DFT results

[PBE0] m-HfO2, (Ti(Hf)–Ca(Hf)) defect complex (remark: the host may rearrange around Ca_Hf–Ti_Hf(+2); the host may rearrange around Ca_Hf–Ti_Hf(+1)): transition level above valence band (+2/+1) = 0.63 eV
[r2SCAN with HSE06 band edges] MgHfMoO6 (P4_2nm), point defect V(O), site 4c at 0.21 0.21 0.17 (remark: further charges may be stable): transition level above valence band (+2/+1) = 2.20 eV, transition level below conduction band (+2/+1) = 0.88 eV
[PBE0] rutile GeO2, (Si(Ge)–Ga(Ge)) defect complex: transition level above valence band (+1/0) = 0.41 eV, transition level above valence band (0/-1) = 0.73 eV
[r²SCAN] ordered Hf0.5Zr0.5O2 (Pc), (Ta(Hf)–Al(Zr)) defect complex, an ordered alloy (remark: some electrons of Al_Zr–Ta_Hf(-3) may be the host's own; some electrons of Al_Zr–Ta_Hf(-4) may be the host's own): transition level above valence band (-3/-4) = 4.42 eV
[HSE] wurtzite ZnO (P63mc), Ag on Zn's site next to a vacancy of Zn: transition level above valence band (+1/0) = 0.20 eV, transition level below conduction band (+1/0) = 2.33 eV, transition level above valence band (0/-1) = 0.71 eV, transition level below conduction band (0/-1) = 1.82 eV, transition level above valence band (-1/-2) = 1.21 eV, transition level below conduction band (-1/-2) = 1.32 eV
[HSE] Sr3P6O6N8 (P-3), point defect N(i) (remark: further charges may be stable): transition level above valence band (+3/+2) = 0.42 eV, transition level below conduction band (+3/+2) = 5.59 eV, transition level above valence band (+2/+1) = 1.19 eV, transition level below conduction band (+2/+1) = 4.82 eV, transition level above valence band (+1/-1) = 1.76 eV, transition level below conduction band (+1/-1) = 4.25 eV
[HSE] Al4TiO8 (C2/m), point defect Cl(O), site 4i at 0.44 0 0.08 (remark: further charges may be stable): transition level above valence band (+1/0) = 3.38 eV, transition level below conduction band (+1/0) = 0.79 eV
[r2SCAN with HSE06 band edges] Sm(IO3)3 (P2_1/c), point defect S(O), site 4e at 0.36 0.66 0.05 (remark: further charges may be stable; 4f levels left out): transition level above valence band (+4/+3) = 0.88 eV, transition level below conduction band (+4/+3) = 4.12 eV, transition level above valence band (+3/+2) = 1.52 eV, transition level below conduction band (+3/+2) = 3.47 eV, transition level above valence band (+2/+1) = 1.78 eV, transition level below conduction band (+2/+1) = 3.21 eV
[HSE] C13H20N2O (P-1), point defect V(H), site 2i at 0.09 0.23 0.51: transition level above valence band (+1/0) = 0.84 eV, transition level below conduction band (+1/0) = 4.44 eV, transition level above valence band (0/-1) = 3.99 eV, transition level below conduction band (0/-1) = 1.29 eV
[r2SCAN+rVV10 with HSE06 band edges] stibnite Sb2S3 (Pnma), interstitial H: transition level above valence band (+1/-1) = 1.27 eV, transition level below conduction band (+1/-1) = 0.55 eV
[HSE] AlTaO4 (C2/m), point defect V(Ta): transition level above valence band (-1/-2) = 2.82 eV, transition level below conduction band (-1/-2) = 2.92 eV
[HSE] TbPO4 (I41/amd), interstitial H (remark: 4f levels left out): transition level above valence band (+1/-1) = 4.83 eV, transition level below conduction band (+1/-1) = 3.05 eV
[r2SCAN with HSE06 band edges] Sc2Se3 (Fddd), point defect Br(Se), site 16e at 0.37 0.12 0.12 (remark: further charges may be stable): transition level above valence band (+1/0) = 1.44 eV, transition level below conduction band (+1/0) = 0.02 eV
[r2SCAN with HSE06 band edges] cubic double perovskite Sr2AlNbO6, point defect Si(Al) (remark: further charges may be stable): transition level above valence band (+1/0) = 3.94 eV, transition level below conduction band (+1/0) = 0.57 eV
[HSE] Cs2CdSn3Se8 (P2_12_12_1), point defect V(Se), site 4a at 0.03 0.87 0.46 (remark: further charges may be stable): transition level above valence band (+2/0) = 0.36 eV, transition level below conduction band (+2/0) = 1.65 eV
[r2SCAN+rVV10 with HSE06 band edges] KDyS2 (R-3m), point defect Zr(Dy) (remark: further charges may be stable; 4f levels left out): transition level above valence band (+1/0) = 2.43 eV, transition level below conduction band (+1/0) = 0.79 eV
[r2SCAN with HSE06 band edges] Ca5Si2N6 (C2/m), point defect Al(Si), site 4i at 0.33 0 0.43 (remark: further charges may be stable): transition level above valence band (0/-1) = 0.55 eV, transition level below conduction band (0/-1) = 3.17 eV
[r2SCAN with HSE06 band edges] Pb5Ti5O14 (P1), Cl on O's site, site 1a at 0.42 0.78 0.89 (remark: further charges may be stable): transition level above valence band (+1/0) = 1.03 eV, transition level below conduction band (+1/0) = 0.35 eV
[HSE] SrCa3Hf4O12 (Pm), Li on Sr's site: transition level above valence band (+1/-1) = 0.75 eV, transition level below conduction band (+1/-1) = 5.32 eV
[r2SCAN with HSE06 band edges] aragonite CaCO3 (Pnma), O vacancy, site 8d at 0.09 0.03 0.82: transition level above valence band (+2/+1) = 1.78 eV, transition level below conduction band (+2/+1) = 4.44 eV, transition level above valence band (+1/0) = 2.47 eV, transition level below conduction band (+1/0) = 3.75 eV, transition level above valence band (0/-1) = 4.94 eV, transition level below conduction band (0/-1) = 1.27 eV
[HSE] CaCu2O4 (I4_1/a), point defect Fe(Cu): transition level above valence band (+1/0) = 1.41 eV, transition level below conduction band (+1/0) = 0.86 eV
[r2SCAN+rVV10 with HSE06 band edges] KLi2AsSe4 (I-42m), point defect Si(As) (remark: further charges may be stable): transition level above valence band (0/-1) = 0.91 eV, transition level below conduction band (0/-1) = 0.89 eV
[HSE] beta-Si3N4, (O(N)–C(Si)) defect complex (remark: some electrons of C_Si–O_N(-3) may be the host's own; C_Si–O_N(-7) can rearrange into a lower defect; the host may rearrange around C_Si–O_N(-7); C_Si–O_N(-7) may not be converged; some electrons of C_Si–O_N(-7) may be the host's own): transition level above valence band (-3/-7) = 5.55 eV, transition level below conduction band (-3/-7) = 0.22 eV
[HSE] C10H8N6Se2Zn (Cmce), point defect V(H), site 16g at 0.11 0.18 0.06: transition level above valence band (+1/-1) = 1.37 eV, transition level below conduction band (+1/-1) = 1.66 eV